Calculated properties

RPBE run on CoSi2 (cobalt silicide) (Fm-3m), Mn-on-Co substitution (MnCo) finished: local magnetic moment of the Mn defect atom, positive when parallel to the cell's total moment = 1.55 μB
RPBE run on Ru-Al compound RuAl (Pm-3m), Mn-on-Ru substitution (MnRu) finished: local magnetic moment of the Mn defect atom, positive when parallel to the cell's total moment = 3.10 μB
RPBE run on W (Im-3m), substitutional Mn (MnW) (remark: it's magnetic in only some functionals) finished: local magnetic moment of the Mn defect atom, positive when parallel to the cell's total moment = 2.56 μB